{"formula": "GeBi2Te4", "sg": "R3m, rhombohedral", "case": "two-dimensional crystal, 1 layer thick", "xc": "r²SCAN", "remark": "doubtful: it includes the strain energy of another functional's geometry", "formation enthalpy [eV atom⁻¹]": -0.16}
{"formula": "Hf2PS2Cl", "sg": "Pm", "case": "sheet, 1 layer", "xc": "SevenNet-l3i5+D3(BJ) (machine-learned potential)", "formation enthalpy [eV atom⁻¹]": -1.34}
{"formula": "vanadium tungsten germanide VW2Ge6", "sg": "C2/m, monoclinic", "xc": "GGA-PBEsol", "formation enthalpy [eV atom⁻¹]": -0.11}
{"formula": "orthorhombic BaF2", "xc": "RPBE+D3", "remark": "doubtful: it includes the strain energy of another functional's geometry", "formation enthalpy [eV atom⁻¹]": -3.81, "lab value": "BaF2 (Fm-3m): formation enthalpy = -287.9 kcal/mol, or -4.162 eV/atom (298 K)"}
{"formula": "Fe2CoNi2 intermetallic", "sg": "I4/mmm, tetragonal", "xc": "r²SCAN", "remark": "doubtful: it includes the strain energy of another functional's geometry", "formation enthalpy [eV atom⁻¹]": -0.01}
{"formula": "NbCr2", "sg": "P63/mmc", "xc": "GGA-PBEsol", "formation enthalpy [eV atom⁻¹]": -0.02, "lab value": "NbCr2 (Fd-3m): formation enthalpy = -5 kcal/mol (298 K)"}
{"formula": "TlGaSeTe", "sg": "R3m", "xc": "DFT-LDA", "remark": "doubtful: it includes the strain energy of another functional's geometry", "formation enthalpy [eV atom⁻¹]": -0.19}
{"formula": "wurtzite ZnSe", "sg": "P63mc", "xc": "PBE+D3(BJ)", "remark": "doubtful: it includes the strain energy of another functional's geometry", "formation enthalpy [eV atom⁻¹]": -0.65, "lab value": "ZnSe (stilleite, F-43m): formation enthalpy = -163 kJ/mol"}
{"formula": "Ag3AuIn4N4I4", "sg": "C2, monoclinic", "xc": "PET-MAD-S 1.6 (machine-learned potential)", "formation enthalpy [eV atom⁻¹]": 0.09}
{"formula": "GeSiN2O", "sg": "Cm, monoclinic", "xc": "PBEsol+D3", "remark": "doubtful: it includes the strain energy of another functional's geometry", "formation enthalpy [eV atom⁻¹]": -1.28}
{"formula": "Fe2P-type Pt2Ge", "xc": "DFT-LDA", "remark": "doubtful: it includes the strain energy of another functional's geometry", "formation enthalpy [eV atom⁻¹]": -0.36}
{"formula": "niobium vanadium carbide NbVC", "sg": "P3m1, trigonal", "xc": "DFT-LDA", "formation enthalpy [eV atom⁻¹]": -0.49}